DFT results

## Ru(acac)2(CO)2* → Ru(acac)(CO)2* + acac* (acac = acetylacetonate) on Ru(0001) with a preadsorbed NH layer of 3.8 per nm², 1.59 nm² cell, acac: acetylacetonate
harmonic transition-state theory on optB88-vdW//rev-vdW-DF2 results
remark: the same calculation in rev-vdW-DF2 missed its lab check on clean surfaces' barriers; DFT didn't follow the whole path; may be too fast, as any rise to the separated fragments isn't counted
log10 of the forward rate constant in s⁻¹ (200 °C): 5.7
log10 of the forward rate constant in s⁻¹ (300 °C): 7.1
log10 of the forward rate constant in s⁻¹ (400 °C): 8.0

## CF2 adsorbed at bare 4H-SiC (11-20), coverage 0.93 per nm², reacted: split into CF (on C and Si) and F (on Si), 1 C-F bond opened
RPBE-D3//r²SCAN+rVV10 results
remark: the same calculation in r2SCAN+rVV10 missed its lab check; other products may be lower
reactive adsorption energy from the gas (negative if exothermic): -4.14 eV

## amorphous gallium-zinc oxide (2:1 Ga:Zn), Zn atom (bonded to 5 O at 2.03 to 2.17 Å), defect-free, melt-quenched sample 3
LAK on r²SCAN geometries results
remark: such values missed their lab check; a learned potential made the glass
quadrupole coupling C_Q of ⁶⁷Zn: 18.8 MHz

## α-Al2O3 (R-3c, no. 167), Hf_Al, defects of charge -1 at 1 × 10²⁰ cm⁻³, no scattering by free electrons or holes
HSE06 (partly with r²SCAN force constants) + T-matrix and Boltzmann transport results
remark: the same calculation in r2SCAN missed its lab check on dopants that give free carriers; the defect's scattering is probably a little low
mean phonon-defect scattering rate (2 THz): 7.2 ns⁻¹
mean phonon-defect scattering rate (3 THz): 160 ns⁻¹
mean phonon-defect scattering rate (4 THz): 490 ns⁻¹
mean phonon-defect scattering rate (6 THz): 180 ns⁻¹
mean phonon-defect scattering rate (8 THz): 200 ns⁻¹
mean phonon-defect scattering rate (12 THz): 210 ns⁻¹

## an extra In atom in amorphous CaMgSi2O6, charge +3, Fermi level at mid-gap, mean over cells' lowest sites
r2SCAN results
remark: not checked against measurements; a learned potential made the glass
solution energy (against bulk In): 1.50 eV
solution energy (against a free In atom): -0.90 eV

## formation of Sn(SiCl2CH3)(CH3)3 from Sn(CH3)4 and SiCl2 via gas-phase insertion
PBE0-D3(BJ)//ωB97X-D3(BJ) results
remark: the same calculation in ωB97M-V missed its lab check on activation energies
activation enthalpy at 298 K (from separated reactants, singlet path): 30.5 kJ/mol

## (101)-oriented alpha-cristobalite SiO2 with 4.9 Q3 Si-OH surface sites per nm², band of the torsion of OH bonded to Si (mixed with the antisymmetric Si-O stretch of O bonded to two Si; one mode per cell) at the reacting site after the step O-H* + SiMe3(NC4H8) → O-SiMe2(NC4H8)* + CH4, 1.6 nm² surface cell
rev-vdW-DF2 results
remark: not checked against measurements; the product may have lower forms
infrared intensity (per cell, field normal to the surface): 0.9 km/mol

## cubic Y2O3, Ge_Y–Hf_Y, charge -1, spin 1/2, on the Y site with 6 O at a mean 2.28 Å and the Y site with 6 O at a mean 2.28 Å, about C1 symmetry, nucleus: O with 1 Ge at 1.95 Å and 3 Y at 2.26 to 2.37 Å, 1.95 Å from the atom with the most spin
PBEsol on HSE06 geometries results
isotropic ¹⁷O hyperfine coupling a: -1.98 MHz
axial ¹⁷O hyperfine coupling b (A∥ = a + 2b): -6.55 MHz
quadrupole coupling eQVzz/h of ¹⁷O: -2.65 MHz
net spin on the atom (in its Voronoi cell): 0.052 electrons